Computed values

Compound	Symmetry	Case	Theory	Remark	Result
amorphous InGaO_x (In/Ga = 1/2)	-	O atom (bonded to 1 In and 2 Ga; 3.12 Å from the defect) at an O vacancy (charge +2; the missing O was bonded to 1 In and 2 Ga; nearest metals Ga at 2.1 Å, Ga at 2.4 Å, Ga at 2.8 Å, In at 3.2 Å and Ga at 3.4 Å)	r2SCAN	such values missed their lab check; a learned potential made the glass; includes a lasting rearrangement of the glass	C_Q (e²qQ/h) of ¹⁷O 6.13 MHz; EFG asymmetry parameter η 0.66
amorphous In-Ga-Zn-O (In:Ga:Zn = 2:3:1)	-	O atom (bonded to 2 In and 1 Ga; 2.56 Å from the defect) at an O vacancy with one H 4.2 Å away (charge -1; as H on metal; the missing O was bonded to 2 In and 2 Ga; the metals nearest to the vacant site are In at 1.6 Å, Zn at 1.8 Å, Ga at 1.9 Å, Ga at 3.1 Å and Ga at 3.6 Å)	r2SCAN	not checked against measurements; a learned potential made the glass; it may ionize in a larger cell; metals trap two of the electrons, and in HSE06 such forms are almost never as stable as charge +1; without the cell's charged background, about 0.2 eV higher per unit of positive charge; with the core hole its sign may differ	initial-state oxygen 1s core-electron binding energy minus its mean value in the film without defects -0.59 eV; initial-state O 1s core-level binding energy shift relative to the same atom in the defect-free structure -0.08 eV
ferroelectric orthorhombic hafnium oxide	-	La–La defect pair (La_Hf–La_Hf), charge -1, spin 1/2, about C1 symmetry, nucleus: La with 8 O at 2.22 to 3.01 Å, part of the defect, 6.37 Å from the atom with the most spin	r2SCAN on HSE06 geometries	this charge is never the stable one; the defect's images may have set the spin's place; the electron may be partly the host's own; the isotropic part lacks core polarization	¹³⁹La Fermi contact hyperfine coupling -0.68 MHz; anisotropic HF constant b of ¹³⁹La (defined by A∥ = a + 2b) 0.30 MHz
amorphous In-Ga-Zn oxide (In:Ga:Zn = 1:2:1)	-	In atom (bonded to 6 O at 2.10 to 2.39 Å), defect-free, quenched sample 8	r2SCAN	such values missed their lab check, which had only other elements; a learned potential made the glass	C_Q(¹¹⁵In) -117 MHz; EFG asymmetry parameter η 0.67
surface reaction Mo((CH3)3CN)2(N(CH3)2)2* -> Mo((CH3)3CN)2(N(CH3)2)* + N(CH3)2* on CO/Mo(110) at 9.1 CO per nm²	-	1.75 nm² cell	RPBE//rev-vdW-DF2	any barrier to entering the layer is left out; the top lies below the separated reactants or products	TS energy vs. gas-phase reactant 1.80 eV
SiO2/Si0.75Ge0.25(001) strained to Si	-	O atom (bonded to 2 Si at 1.65 to 1.66 Å with an angle of 147°; 2.5 Å from the defect's centre; 1.2 Å into the amorphous SiO2 from the interface) at a Si dangling bond (backed by two Si and one Ge, a model of the Pb1 centre) with added OH (charge 0; 0.2 Å into the amorphous SiO2 from the interface) in a stack	HSE06 ΔSCF	atoms' shifts narrowly missed their lab check; one small model of the interface; the alloy is an ordered stand-in	O 1s core-level shift relative to the same atom in the defect-free structure 0.38 eV
nickel trialuminide	Pnma	cementite-type structure, axes c < a < b, in shear on (010) along [001], other stresses relaxed	r2SCAN	-	effective elastic constant of the slowest sound wave at shear strain γ = 14% 23.8 GPa
hydroxylated α-Al2O3(0001) surface (15.3 bridging OH nm⁻²)	-	reaction O-H* + Sb(NMe2)3 → O-Sb(NMe2)2* + HNMe2 (first ligand exchange), 1.37 nm² cell	RPBE//r2SCAN+rVV10	not checked against measurements; includes a rearrangement after desorption	desorption energy of the gaseous product -1.09 eV
MgO	Fm-3m	C on O's site, net spin 3 μB at charge +1 and 2 μB at charge 0	DD-r2SCAN + one-dimensional multiphonon theory with HSE06 coupling	the carrier changes its orbital on the way; such values missed their lab check badly, and real capture can be far faster	hole capture cross-section σp at room temperature via direct multiphonon emission, defect charge q = 0 before capture 8.8e-24 cm²
clean Al(111)	-	band of the bend of CH bonded to two C (mixed with the C-C stretch of CH bonded to two C; bend of CH bonded to two C and Ru; the highest in wavenumber of 6 such; one mode per cell) at the reacting site after the step RuCp2 → Ru(C5H5)* + C5H5*, 1.1 nm² cell	rev-vdW-DF2	not checked against measurements; the product may have lower forms	infrared intensity per cell for polarization perpendicular to the surface 0.0 km/mol
vanadium aluminum carbide	P6_3/mmc	La on the Al site	PBEsol on r2SCAN geometries	not checked against measurements; may not be converged with the cell's size	solution energy of La relative to bulk La and bulk Al 3.36 eV
fluorinated (111) facet of bixbyite Y2O3 carrying 3.1 F per square nanometre	-	reaction Y* + 3 F* + CH3OH(g) → Y vacancy + YF2(OCH3)(g) + HF(g) at a top Y atom (originally bonded to 3 O and 3 F), 1.94 nm² cell	r2SCAN+rVV10	this method missed its lab check on which materials etch	overall reaction energy, normalised to the number of atoms removed 9.30 eV